{"compound": "cubic YRhCuZn intermetallic", "space_group": "F-43m", "method": "r2SCAN+D3(BJ)", "E_f [eV per atom]": -0.37}
{"compound": "Y4BiP2Se", "space_group": "P2/m", "method": "r2SCAN+D3(BJ)", "remark": "doubtful: it includes the strain energy of another functional's geometry", "E_f [eV per atom]": -1.79}
{"compound": "rhombohedral niobium molybdenum carbide (NbMo2C2)", "space_group": "R-3m", "method": "DFT-r2SCAN", "E_f [eV per atom]": -0.32}
{"compound": "rhombohedral ordered GaP0.2As0.2Sb0.6", "space_group": "R3m", "method": "N12", "remark": "doubtful: it includes the strain energy of another functional's geometry", "E_f [eV per atom]": -0.17}
{"compound": "orthorhombic ordered NbNiSi0.5Ge0.5", "space_group": "Imma", "method": "DFT-r2SCAN", "E_f [eV per atom]": -0.60}
{"compound": "hexagonal Mo2BSn", "space_group": "P63/mmc", "method": "DFT (LDA)", "remark": "doubtful: it includes the strain energy of another functional's geometry", "E_f [eV per atom]": -0.12}
{"compound": "orthorhombic ordered Rb0.75K0.25I", "space_group": "Cmmm", "method": "DFT-PBEsol", "E_f [eV per atom]": -1.64}
{"compound": "trigonal cesium potassium bromide (Cs2KBr3)", "space_group": "P-3m1", "method": "MS0", "E_f [eV per atom]": -1.98}
{"compound": "tetragonal indium aluminum antimonide (In6AlSb7)", "space_group": "I-4m2", "method": "AM05", "remark": "doubtful: it includes the strain energy of another functional's geometry", "E_f [eV per atom]": -0.10}
{"compound": "Li2BaO2", "space_group": "P-3m1", "method": "BEEF-vdW", "E_f [eV per atom]": -2.12}
{"compound": "rhombohedral GaAl6P4As3", "space_group": "R3m", "method": "DFT-HSE06", "remark": "doubtful: it includes the strain energy of another functional's geometry", "E_f [eV per atom]": -0.65}
{"compound": "tetragonal ordered Rb1.5K0.5O", "space_group": "P-4m2", "method": "DFT (LDA)", "E_f [eV per atom]": -1.21}
{"compound": "tetragonal NbCu3 intermetallic", "space_group": "I4/mmm", "method": "LAK", "remark": "doubtful: it includes the strain energy of another functional's geometry", "E_f [eV per atom]": 0.14}
{"compound": "tetragonal gadolinium silver telluride (GdAgTe2)", "space_group": "P-421m", "method": "DFT-r2SCAN", "remark": "doubtful: it includes the strain energy of another functional's geometry", "E_f [eV per atom]": -1.06}
{"compound": "hexagonal LaSc3 intermetallic", "space_group": "P-6m2", "method": "r2SCAN+SOC", "E_f [eV per atom]": 0.07}
{"compound": "rhombohedral BaPdAgIn intermetallic", "space_group": "R3m", "method": "DFT-HSE06", "E_f [eV per atom]": -0.55}